Simulation summary

We ran PBE on Be3CdO4 in I-42m and found that its theoretical density is 4.717 g cm⁻³, its mean NN distance is 1.751 Å, its a-axis length is 4.251 Å, its c is 7.928 Å and its average distance from the Cd site to its 4 nearest neighbors is 2.117 Å.
When Co2Si in Fm-3m, No. 225 (spins antiparallel between neighbouring (111) planes) is calculated with PBE, the theoretical density is 6.625 g cm⁻³ and the mean NN distance is 2.282 Å. In the lab, Co2Si (α (orthorhombic), Pnma) shows a density of 7.42 g/cm³.
When Pb2NbTiO6 in Pmm2, No. 25 is calculated with PBE, the theoretical density is 8.228 g cm⁻³, the mean NN distance is 2.115 Å, the a-axis length is 4.037 Å, the lattice parameter b is 8.072 Å, the c is 4.033 Å and the average distance from the Nb site to its 6 nearest neighbors is 2.022 Å.
When VSi4C4Sn in P3m1 is calculated with PBE, the theoretical density is 4.176 g cm⁻³, the mean NN distance is 1.966 Å, the a-axis length is 3.178 Å, the c is 15.01 Å and the average distance from the V site to its 4 nearest neighbors is 2.543 Å.
When Cr3Si-type V3Ni is calculated with PBE, the theoretical density is 6.908 g cm⁻³, the mean NN distance is 2.403 Å, the a-axis length is 4.668 Å and the average distance from the Ni site to its 12 nearest neighbors is 2.609 Å. Experiment gives it a = 4.71 Å (A15).
When PbSnO3 in Pca21 is calculated with PBEsol, the theoretical density is 8.400 g cm⁻³, the mean NN distance is 2.092 Å, the a-axis length is 5.232 Å, the lattice parameter b is 10.55 Å, the c is 5.356 Å and the average distance from the Pb site to its 5 nearest neighbors is 2.545 Å. Experiment gives PbSnO3 (phase not stated) a density of 8.1 g/cm³.
When Al3Ga2P5 in R3m, No. 160 is calculated with PBEsol, the theoretical density is 3.067 g cm⁻³, the mean NN distance is 2.361 Å, the a-axis length is 3.859 Å, the c is 47.26 Å and the average distance from the Al site to its 4 nearest neighbors is 2.365 Å.
We ran PBEsol on NdMo6Te8 in R-3, No. 148 and found that its theoretical density is 8.030 g cm⁻³, its mean NN distance is 2.724 Å, its a-axis length is 9.913 Å, its c is 12.69 Å and its average distance from the Te site to its first coordination shell is 2.781 Å.
We ran PBEsol on Na4In2SbAs in P4/mmm, No. 123 and found that its theoretical density is 4.469 g cm⁻³, its mean NN distance is 3.148 Å, its a-axis length is 4.452 Å, its c is 9.716 Å and its average distance from the Na site to its 13 nearest neighbors is 3.340 Å.
We ran PBEsol on PbZnS2 in P3m1 and found that its theoretical density is 5.505 g cm⁻³, its mean NN distance is 2.440 Å, its a-axis length is 3.870 Å, its c is 7.832 Å and its average distance from the Zn site to its 4 nearest neighbors is 2.344 Å.
We ran r²SCAN on ScOs2 in P63/mmc and found that its theoretical density is 14.23 g cm⁻³, its mean NN distance is 2.693 Å, its a-axis length is 5.166 Å, its c is 8.590 Å and its average distance from the Sc site to its 16 nearest neighbors is 3.077 Å. Experimentally, it has a = 5.179, c = 8.484 Å (C14).
We ran PBE on PdPtGeSi in Pmn21, No. 31 and found that its theoretical density is 10.44 g cm⁻³, its mean NN distance is 2.472 Å, its a-axis length is 3.608 Å, its lattice parameter b is 5.784 Å, its c is 6.134 Å and its average distance from the Pt site to its 9 nearest neighbors is 2.689 Å.
When W2SiGe3 in Cm, No. 8 is calculated with PBEsol, the theoretical density is 9.384 g cm⁻³, the mean NN distance is 2.468 Å, the a-axis length is 13.14 Å, the lattice parameter b is 2.746 Å, the c is 6.494 Å and the lattice angle β of the conventional cell is 112.0 deg.
We ran PBE on Ag2SeBr6 in Fm-3m and found that its theoretical density is 4.818 g cm⁻³, its mean NN distance is 2.801 Å, its a-axis length is 10.22 Å and its average distance from the Ag site to its 12 nearest neighbors is 3.613 Å.
When Sr2ZrTiO6 in P4/mmm is calculated with PBE, the theoretical density is 5.074 g cm⁻³, the mean NN distance is 2.155 Å, the a-axis length is 4.076 Å, the c is 8.083 Å and the average distance from the Sr site to its 12 nearest neighbors is 2.875 Å.
When Ti2Ag in I4/mmm is calculated with PBEsol, the theoretical density is 6.816 g cm⁻³, the mean NN distance is 2.803 Å, the a-axis length is 2.877 Å, the c is 11.98 Å and the average distance from the Ti site to its 12 nearest neighbors is 2.846 Å. In the lab, it shows a = 2.95 Å (MoSi2 type (C11b)).
When Li3Sb in P4/mmm is calculated with PBEsol, the theoretical density is 3.302 g cm⁻³, the mean NN distance is 2.931 Å, the a-axis length is 4.145 Å, the c is 4.174 Å and the average distance from the Li site to its 12 nearest neighbors is 2.938 Å. Experimentally, Li3Sb (phase not stated) has a density of 3.2 g/cm³ (290 K).
We ran PBE on Sn2PbSi in P3m1, No. 156 and found that its theoretical density is 5.883 g cm⁻³, its mean NN distance is 2.714 Å, its a-axis length is 4.509 Å, its c is 7.579 Å and its average distance from the Pb site to its 4 nearest neighbors is 2.890 Å.
We ran PBE+D3(BJ) on AuVO2 in R-3m, No. 166 (spins antiparallel between neighbouring (0001) planes) and found that its theoretical density is 8.676 g cm⁻³ and its mean NN distance is 2.147 Å.
When InGaN2 in R-3m, No. 166 is calculated with PBE, the theoretical density is 7.738 g cm⁻³, the mean NN distance is 2.230 Å, the a-axis length is 3.179 Å, the c is 31.28 Å and the average distance from the Ga site to its 6 nearest neighbors is 2.192 Å.
We ran PBEsol on MgCdAl4O8 in F-43m, No. 216 and found that its theoretical density is 4.390 g cm⁻³, its mean NN distance is 1.944 Å, its a-axis length is 8.261 Å and its average distance from the Al site to its 6 nearest neighbors is 1.935 Å.
When LiGaSe2 in Ibam is calculated with PBEsol, the theoretical density is 4.542 g cm⁻³, the mean NN distance is 2.511 Å, the a-axis length is 6.416 Å, the lattice parameter b is 8.658 Å, the c is 6.176 Å and the average distance from the Li site to its first coordination shell is 2.976 Å. Experiment gives LiGaSe2 (Pna21) a density of 4.24 g/cm³ (single crystal, calculated from X-ray cell).
When TaNb3C4 in C2/m is calculated with r²SCAN, the theoretical density is 9.389 g cm⁻³, the mean NN distance is 2.231 Å, the a-axis length is 10.50 Å, the lattice parameter b is 3.165 Å, the c is 5.486 Å and the lattice angle β of the conventional cell is 100.0 deg.
When Pb2TiSnO6 in P4/mmm, No. 123 is calculated with PBEsol, the theoretical density is 8.799 g cm⁻³, the mean NN distance is 2.132 Å, the a-axis length is 4.006 Å, the c is 7.962 Å and the average distance from the Pb site to its 12 nearest neighbors is 2.827 Å.